DFT results

aniline adsorbed on amorphous SiO2 with 4.1 Si-CH3 per nm², 0.69 intact molecules per nm² by ωB97M-V//r2SCAN+rVV10 (remark: not checked against measurements; one small patch, and a learned potential made the glass) -> adsorption energy, defined as E(adsorbate/surface) − E(surface) − E(free adsorbate) -0.92 eV
SiCl₂ bound to hydroxylated α-Al₂O₃(0001), areal density of bridging OH 15.3/nm², 0.73 intact molecules per nm² by rev-vdW-DF2//r2SCAN+rVV10 (remark: not checked against measurements) -> adsorption energy, defined as E(adsorbate/surface) − E(surface) − E(free adsorbate) -1.48 eV
Si₂H₆ adsorbed on H-terminated Si(100)-(2×1) with one H per dimer atom, 0.85 intact molecules per nm² by ωB97M-V//r2SCAN+rVV10 (remark: not checked against measurements) -> adsorption energy, defined as E(adsorbate/surface) − E(surface) − E(free adsorbate) -0.50 eV
SF₆/fluorinated m-HfO₂(-111) (18.3 F nm⁻²), 0.76 intact molecules per nm² by HSE06-D3//r2SCAN+rVV10 (remark: not checked against measurements; the surface is metastable, as it has a lower form) -> adsorption energy, defined as E(adsorbate/surface) − E(surface) − E(free adsorbate) -0.29 eV
Ru(cymene)(tmm) adsorbed on Ru(0001) precovered with 7.5 O per nm², 1.59 nm² cell, cymene: p-cymene, tmm: trimethylenemethane by RPBE//rev-vdW-DF2 (remark: the same calculation in rev-vdW-DF2 missed its lab check on clean surfaces) -> energy of adsorption (negative = exothermic) 0.39 eV, coverage-induced change in adsorption energy from the clean surface (positive if weaker) -0.65 eV